HfSnS2Se2 [Pm, #6], free-standing 2D crystal, 2 layers thick by PBE+D3(BJ) → cleaving energy 0.4 J m-2
PbZnO2 [P4mm, #99] by r2SCAN+rVV10 (remark: doubtful) → orientationally averaged effective hole mass (harmonic average) 0.839 m_0
Si3C2Ge [I-4m2, #119] by DFT (LDA) → D(E) averaged from about 0.4 eV below to about 0.4 eV above EF 0.195 states/eV per atom
RhSn(001) [P213, #198], film 10.3 angstroms in thickness by DFT-PBEsol → average nearest-neighbor distance 2.641 Å, extent of the slab's atomic coordinates along the surface normal 8.646 Å, shortest nearest-neighbor distance 2.599 Å
ScV4N5 [P4/mmm] by DFT-PBE (remark: without LO-TO splitting) → highest phonon wavenumber at q = 0 (without LO–TO splitting) 745 1/cm
CoCuSi4 [R-3m, #166] by DFT-PBE → unit-cell edge length a 3.883 Å, c-axis lattice parameter 18.99 Å
Ga2SeS(100) [Pmn21, #31], film 3.7 angstroms in thickness by DFT (LDA) → electron affinity 4.7 eV
Hf4SSe6Te [Pm], neutral Se vacancy (site 2 of 6), 24-atom cell, from the pure elements by PET-OMat-S+D3(BJ) (machine-learned potential) → formation energy E_f 3.7 eV
Ga7AsSb6 [Cm, #8], point defect P(Sb) (site 3 of 6), 1-in-18 replacement by DFT-PBE → substitution energy E_sub -0.3 eV
Ga4TeSe2S [P3m1, #156], point defect Ga(Se)^{0} (site 1 of 2), 32-site supercell by PBE+D3(BJ) (remark: doubtful: the moment doesn't fit the electron count, so bands are partly filled on this k-mesh) → net μ_spin per cell 0.778 μB, highest spin magnetic moment among all atomic sites 0.111 μB
InAlN2 [I-42d, #122] by DFT-PBEsol → calculated energy band gap 1.2 eV; vs lab value: Al0.5In0.5N (alloy, wurtzite, P63mc): optical gap 2.56 eV (film, sputtered on sapphire, degenerate n-type 10^20-10^21 cm-3, Burstein-Moss shifted)
galena (PbS) [Fm-3m], neutral S-on-Pb antisite, 32-atom cell by DFT-PBEsol → mean outward relaxation of the nearest neighbours around the defect 0.022 Å, maximum host-atom displacement Δr_max 0.298 Å